Compound & Space group & Method & Calculated excess of the least direct gap over the band gap by G0W0, before the exciton [eV] \\
\hline
triclinic BiScO4 & P-1 & G₀W₀@r2SCAN & 0.00 \\
monoclinic Ac2MgHfS6 & P21/c & G₀W₀@r2SCAN & 0.17 \\
cubic Mg3NF3 & Pm-3m & G₀W₀@r2SCAN & 0.00 \\
15R-carborundum & - & G₀W₀@r2SCAN & 1.42 \\
tetragonal CdGa2SiP4 & I-42m & G₀W₀@r2SCAN & 0.01 \\
tetragonal ZnGa2GeP4 & I-42m & G₀W₀@r2SCAN & 0.09 \\
rhombohedral CaIn2Se4 & R-3m & G₀W₀@r2SCAN & 0.00 \\
monoclinic TiSi2O6 & C2 & G₀W₀@r2SCAN & 0.08 \\
cubic perovskite caesium cadmium fluoride & - & G₀W₀@r2SCAN & 1.47 \\
Na3O(N3) & P4/mbm & G₀W₀@r2SCAN & 0.13 \\
cubic Ca3CdO4 & Pm-3m & G₀W₀@r2SCAN & 0.94 \\
La4Y2O9 & C2/m & G₀W₀@r2SCAN & 0.21 \\